DFT results

r2SCAN meta-GGA gives Ag4Au2Sn3 (C2/m) a width of the photon-energy range with hyperbolic dispersion of 0.00 eV and an average interband dielectric loss factor ε″ over the 800–2500 nm band of 42. r2SCAN meta-GGA predicts that AgRhZr4 (P4/mmm) has a width of the photon-energy range with hyperbolic dispersion of 0.00 eV and an average interband dielectric loss factor ε″ over the 800–2500 nm band of 43. r2SCAN meta-GGA gives Ag2InSr3 (P4/mmm) a width of the photon-energy range with hyperbolic dispersion of 0.00 eV and an average interband dielectric loss factor ε″ over the 800–2500 nm band of 22. r2SCAN meta-GGA predicts that In3LaRhZn (Pmma) has a width of the photon-energy range with hyperbolic dispersion of 0.00 eV and an average interband dielectric loss factor ε″ over the 800–2500 nm band of 23. r2SCAN meta-GGA predicts that Ba3LaZn4 (P4/mmm) has a width of the photon-energy range with hyperbolic dispersion of 0.00 eV and an average interband dielectric loss factor ε″ over the 800–2500 nm band of 30. r2SCAN meta-GGA predicts that GaHf4S8 (R-3m) has a width of the photon-energy range with hyperbolic dispersion of 0.68 eV and an average interband dielectric loss factor ε″ over the 800–2500 nm band of 0.52. r2SCAN meta-GGA gives AuRh3Sc4 (P4/mmm) a width of the photon-energy range with hyperbolic dispersion of 0.00 eV and an average interband dielectric loss factor ε″ over the 800–2500 nm band of 34. r2SCAN meta-GGA predicts that Au5BaLa4 (P4/mmm) has a width of the photon-energy range with hyperbolic dispersion of 0.00 eV and an average interband dielectric loss factor ε″ over the 800–2500 nm band of 23. r2SCAN meta-GGA predicts that AlGa6Y2 (P-3m1) has a width of the photon-energy range with hyperbolic dispersion of 0.00 eV and an average interband dielectric loss factor ε″ over the 800–2500 nm band of 58. r2SCAN meta-GGA predicts that Pd5PtSc6 (Immm) has a width of the photon-energy range with hyperbolic dispersion of 0.00 eV and an average interband dielectric loss factor ε″ over the 800–2500 nm band of 12. r2SCAN meta-GGA gives GeIrSi2Sr (I4mm) a width of the photon-energy range with hyperbolic dispersion of 0.00 eV and an average interband dielectric loss factor ε″ over the 800–2500 nm band of 43. r2SCAN meta-GGA predicts that Lu5Pt3 (P6_3/mcm) has a width of the photon-energy range with hyperbolic dispersion of 0.00 eV and an average interband dielectric loss factor ε″ over the 800–2500 nm band of 42. r2SCAN meta-GGA gives YPt8P2 (C2/m) a width of the photon-energy range with hyperbolic dispersion of 0.00 eV and an average interband dielectric loss factor ε″ over the 800–2500 nm band of 43. r2SCAN meta-GGA predicts that CaGa5Rh (P4/mmm) has a width of the photon-energy range with hyperbolic dispersion of 0.00 eV and an average interband dielectric loss factor ε″ over the 800–2500 nm band of 35. r2SCAN meta-GGA predicts that SrCaAu4In2 (R-3m) has a width of the photon-energy range with hyperbolic dispersion of 0.00 eV and an average interband dielectric loss factor ε″ over the 800–2500 nm band of 23. r2SCAN meta-GGA predicts that Ru2ZnSi (Cmcm) has a width of the photon-energy range with hyperbolic dispersion of 0.00 eV and an average interband dielectric loss factor ε″ over the 800–2500 nm band of 29.